First-principles data

crystal	symmetry	case	method	result
cubic CuPtSb	F4̄3m	point defect V_Cu⁰, 24-atom simulation cell	r²SCAN+SOC	DOS within ~0.4 eV of EF 0.481 states/eV per atom
rhombohedral Y₆ZrO₁₂	R3̄	-	hybrid DFT (HSE06)	DOS within ~0.4 eV of EF 0.618 states/eV per atom
trigonal TiMoSiC₃	P3m1	point defect V_Mo⁰ (site 2 of 2), 48-atom simulation cell	DFT (LDA)	DOS within ~0.4 eV of EF 0.282 states/eV per atom
tetragonal Ta₄FeP	P4/mcc	point defect Fe_Ta⁰, 24-atom simulation cell	r²SCAN+rVV10	DOS within ~0.4 eV of EF 0.719 states/eV per atom; DOS spin polarization near EF 0.49 %; total magnetization of the cell 1.205 μB; maximum spin magnetic moment on a single atom 2.794 μB
orthorhombic TiAl₂	Cmmm	point defect Ru_Ti, site fraction 1/12	hybrid DFT (HSE06)	DOS within ~0.4 eV of EF 0.334 states/eV per atom
Sc5PtPd2	Fmmm	-	DFT (r2SCAN)	DOS within ~0.4 eV of EF 1.031 states/eV per atom
orthorhombic Ni₁₀Ag₂ZnSb₃	Pmm2	widely separated impurity pair	hybrid DFT (HSE06)	DOS within ~0.4 eV of EF 0.425 states/eV per atom
monoclinic Sc₃Sb₂Te	C2/m	point defect Mn_Sb, site fraction 1/10	hybrid DFT (HSE06)	DOS within ~0.4 eV of EF 0.227 states/eV per atom